Computed values

PBEsol+DMFT predicts that TiCuO₃ [P1̄] has a largest long-lived d-shell local moment in the paramagnetic state of 0.852 Bohr magnetons and a maximum instantaneous local moment of a d shell of 0.945 Bohr magnetons.

PBEsol+DMFT gives a Pd-on-Si substitution (Pd_Si) in Mg₂SiO₄ [P3̄m1] (1 in 6) a largest long-lived d-shell local moment in the paramagnetic state of 0.000 Bohr magnetons and a maximum instantaneous local moment of a d shell of 1.105 Bohr magnetons.

PBEsol+DMFT gives Mn₃PdPt₂Fe₂ [C2/m] a largest long-lived d-shell local moment in the paramagnetic state of 3.616 Bohr magnetons and a maximum instantaneous local moment of a d shell of 3.763 Bohr magnetons.

PBEsol+DMFT gives the (110) surface of Mn2FeAl3 [P4/mmm] (4.0 Å film) a largest long-lived d-shell local moment in the paramagnetic state of 3.095 Bohr magnetons and a maximum instantaneous local moment of a d shell of 3.330 Bohr magnetons.

PBEsol+DMFT gives Co₆Ti₂ZrP₆ [Fmmm] a largest long-lived d-shell local moment in the paramagnetic state of 0.262 Bohr magnetons, a maximum instantaneous local moment of a d shell of 1.642 Bohr magnetons and a mass enhancement m*/m of 1.440.

PBEsol+DMFT predicts that Nb substituting for Sc in rock-salt ScN [Fm-3m] (1 in 16) has a largest long-lived d-shell local moment in the paramagnetic state of 0.081 Bohr magnetons and a maximum instantaneous local moment of a d shell of 1.528 Bohr magnetons.

PBEsol+DMFT gives TaTiB₃ (001) [Cmcm] (6.1 Å film) a largest long-lived d-shell local moment in the paramagnetic state of 0.075 Bohr magnetons, a maximum instantaneous local moment of a d shell of 1.543 Bohr magnetons and a mass enhancement m*/m of 1.038.

PBEsol+DMFT predicts that the (001) surface of Hf3NiGe2 [Pnma] (10.2 Å film) has a largest long-lived d-shell local moment in the paramagnetic state of 0.058 Bohr magnetons, a maximum instantaneous local moment of a d shell of 1.031 Bohr magnetons and a mass enhancement m*/m of 1.048.

PBEsol+DMFT predicts that Bi₂TiZr₆ [P6̄2m] has a largest long-lived d-shell local moment in the paramagnetic state of 0.120 Bohr magnetons and a maximum instantaneous local moment of a d shell of 1.645 Bohr magnetons.

PBEsol+DMFT predicts that double perovskite RhLa₂MgO₆ (010) (5.6 Å film) has a largest long-lived d-shell local moment in the paramagnetic state of 0.736 Bohr magnetons and a maximum instantaneous local moment of a d shell of 1.384 Bohr magnetons.

PBEsol+DMFT gives a F-on-O substitution (F_O) (site 1 of 2) in Al₂FeLaO₆ [R3] (16.7% F) (remark: not the ground state) a largest long-lived d-shell local moment in the paramagnetic state of 3.869 Bohr magnetons and a maximum instantaneous local moment of a d shell of 3.887 Bohr magnetons.

PBEsol+DMFT gives orthorhombic perovskite FeNaF₃ (100) (8.5 Å film) a largest long-lived d-shell local moment in the paramagnetic state of 3.919 Bohr magnetons and a maximum instantaneous local moment of a d shell of 3.929 Bohr magnetons.

PBEsol+DMFT predicts that Mn₂Pt₃Co₄ [C2/m] has a largest long-lived d-shell local moment in the paramagnetic state of 3.360 Bohr magnetons and a maximum instantaneous local moment of a d shell of 3.578 Bohr magnetons.

PBEsol+DMFT gives a S-on-Se substitution (S_Se) (next to 3 Li, 2 Mn and 1 Sc) in MnScLi₂Se₄ [P2/m] (1 in 16) a largest long-lived d-shell local moment in the paramagnetic state of 4.039 Bohr magnetons and a maximum instantaneous local moment of a d shell of 4.144 Bohr magnetons.

PBEsol+DMFT predicts that FeScSi [I4/mmm] has a largest long-lived d-shell local moment in the paramagnetic state of 0.261 Bohr magnetons, a maximum instantaneous local moment of a d shell of 1.696 Bohr magnetons and a mass enhancement m*/m of 1.347.

PBEsol+DMFT predicts that PdPt2NiS8 [C2/m] has a largest long-lived d-shell local moment in the paramagnetic state of 0.053 Bohr magnetons and a maximum instantaneous local moment of a d shell of 1.105 Bohr magnetons.